First-principles data

Compound	Symmetry	System	observed	Theory	Remark	Result
Si3As11	#6	-	-	r²SCAN+rVV10	-	calculated density 4.57 g/cm3; energy above the convex hull of competing phases 30 meV per atom; cohesive energy of the solid 3.47 eV/atom
CuAu2TaTe4	#144	(10-12) surface plane	-	r2SCAN	perhaps lowered by a distortion	specific surface energy 0.4 J/m²
Sr21La6O26	#225	-	-	r2SCAN	-	enthalpy of formation -2.9 eV/atom
Lu2Zr4O11	#8	start: r²SCAN, carriers: holes	-	G₀W₀@r²SCAN	-	G₀W₀ quasiparticle hole mass in the direction of smallest mass 1.68 m0; G0W0 hole effective mass along the heaviest direction 2.95 m0; assured valence-band density of states effective mass in the G0W0 approximation 2.48 m0; N_v*K* (holes, G_0W_0) 1.8; assured hole Fermi-surface complexity factor N_v*K* at the G₀W₀ level 1.7
Zr2CN	#166	-	-	r2SCAN	-	calculated density 6.88 g/cm3; energy above the convex hull of competing phases 7 meV per atom; cohesive energy of the solid 7.46 eV/atom; DOS at E_F 0.25 per eV per atom
LiCr(TeO3)2	P3	-	-	r²SCANh	-	calculated bandgap 4.0 eV
wurtzite AlAs	-	-	-	MPB, on r²SCAN+rVV10 with the gap of HSE06	-	min. wavelength for anomalous dispersion (negative β_2) in a waveguide 655 nm
Na2GeS3	#36	-	Na2GeS3 (monoclinic, P21/c): density = 2.51 g/cm³	r2SCAN	-	calculated density 2.39 g/cm3; energy above the convex hull of competing phases 24 meV per atom; cohesive energy of the solid 3.45 eV/atom
LiCa7Y2BiS4F16	Cmcm	-	-	r²SCAN+rVV10	-	enthalpy of formation -3.7 eV/atom
Ba6Pb10Zr5O16S10	#139	(001) surface plane	-	r2SCAN	-	specific surface energy 0.2 J/m²
Li2Nb5Pd	P4mm	-	-	r2SCAN	-	enthalpy of formation 0.0 eV/atom
Ti3Ni2Al	#227	-	-	PBEsol	-	modulus of rigidity 29 GPa; tensile modulus 81 GPa
Rh3IrS6	#2	temperature: 900, bands: hse06, carriers: holes, doping: 19	-	AMSET without the carriers' screening of phonons (r²SCAN's bands fitted to HSE06's, with spin-orbit coupling)	-	AMSET hole drift mobility at T = 900 K 65 cm²/Vs; second-best-axis μ_p at 900 K computed with AMSET 52 cm²/Vs; fraction of hole scattering due to polar phonons in the pure crystal at 900 K 78 %; intrinsic hole–polar-phonon scattering rate at 900 K 19.5 per ps; AMSET carrier mobility at a p-type doping level of 10¹⁹ cm⁻³ and T = 900 K 48 cm²/Vs; σ (p = 10¹⁹ cm⁻³, 900 K, AMSET) 77 S/cm
2H-CuAlO2	#194	-	-	r²SCAN+rVV10	-	modulus of rigidity 89 GPa; tensile modulus 231 GPa
Ga4Ge3SiO8N4	#3	temperature: 300, bands: hse06, carriers: electrons, doping: 19	-	strained cells' levels (r²SCAN, without spin-orbit coupling)	-	deformation potential Ξ of the conduction band 8.8 eV
Be2VN3	#36	-	-	an optimally tuned hybrid	-	calculated bandgap 2.9 eV
AgBi3	#166	(01-12) surface plane	-	r²SCAN+rVV10	perhaps lowered by a distortion	specific surface energy 0.6 J/m²
TlNbI3Br3	#146	(01-12) surface plane	-	r²SCAN+rVV10	may be polar	specific surface energy 0.2 J/m²
SrCaYInTe4	#10	-	-	HSEsol	-	atomic volume 33 Å³ per atom
Nd2BeO3	#71	-	-	PBEsol	-	enthalpy of formation -2.7 eV/atom
hexagonal perovskite BaNiO3	-	-	-	r²SCAN, harmonic	-	r2SCAN-calculated lowest optical vibrational frequency at Γ (minus sign for imaginary modes) 32 cm^-1; r2SCAN frequency of the highest-lying Γ phonon before the LO-TO correction 648 cm^-1; lowest r2SCAN phonon frequency at zone-boundary points q = G/2 (negative if imaginary) -19 cm^-1; wavenumber of the largest imaginary mode at the r²SCAN level (written as negative, 0 if absent) -19 cm^-1; highest phonon frequency calculated with r2SCAN 660 cm^-1
Sb4BO6(BO3)	#4	-	-	HSE06	-	calculated minimum direct energy gap 4.84 eV; calculated E_g (with SOC) 4.66 eV; calculated density 3.17 g/cm3; energy above the convex hull of competing phases 27 meV per atom
BeSiP2	#115	-	-	r²SCAN, of the electrons alone, at long wavelengths	-	Δn 0.014; optical index n 2.946
Pt2Ag5H4	#65	(010) surface plane	-	r²SCAN+D4	-	specific surface energy 0.2 J/m²